NbWAu2 (space group Pmmm) was studied in HSE06 (remark: doubtful: it includes the strain energy of another functional's geometry), where its E_f equals 0.25 eV/atom.
TiW3 (space group P4/nmm) was studied in PET-MAD-S 1.6 (machine-learned potential), where its E_f equals -0.04 eV/atom.
Within vdW-DF2, TaZn2Si (space group P4/mmm) (remark: doubtful: it relaxed to a cell whose proportions differ from the given one's by over 8%) is found to have an E_f of 0.18 eV/atom.
Within r²SCAN, CaSn2 (space group P-3m1) is found to have an E_f of -0.49 eV/atom.
Hf2TaMo3 (space group Cmm2) was studied in r2SCAN+SOC, where its E_f equals 0.06 eV/atom.
Within WC, ordered Mg0.25Cd0.75O (space group Cmmm) is found to have an E_f of -1.56 eV/atom.
YCuP (space group P-62m) was studied in HSE06 (remark: doubtful: it includes the strain energy of another functional's geometry), where its E_f equals -0.91 eV/atom.
Within PET-MAD-S 1.6 (machine-learned potential), potassium hexafluorobromate (space group R-3m) is found to have an E_f of -1.61 eV/atom.
Within r²SCAN, Ni2ScGe2 (space group I4/mmm) is found to have an E_f of -0.60 eV/atom.
BaRhAg2 (space group R3m) was studied in HSE06 (remark: doubtful: it includes the strain energy of another functional's geometry), where its E_f equals -0.11 eV/atom.
Within LDA, ZrPt2Se5Te (space group Cm) (remark: doubtful: it includes the strain energy of another functional's geometry) is found to have an E_f of -0.60 eV/atom.
Hg2Zn3S4Se (space group Imm2) was studied in r2SCAN+rVV10, where its E_f equals -0.67 eV/atom.
Within LDA, Hg2SnGeAs4 (space group I-4) is found to have an E_f of 0.02 eV/atom.
Within r²SCAN, Sc4S3O4 (space group Amm2) is found to have an E_f of -3.01 eV/atom.
TiZrS3Se (space group Cm) was studied in LDA (remark: doubtful: it includes the strain energy of another functional's geometry), where its E_f equals -1.46 eV/atom.
HfReSn2S8 (space group C2/m) was studied in GGA-PBEsol, where its E_f equals -0.65 eV/atom.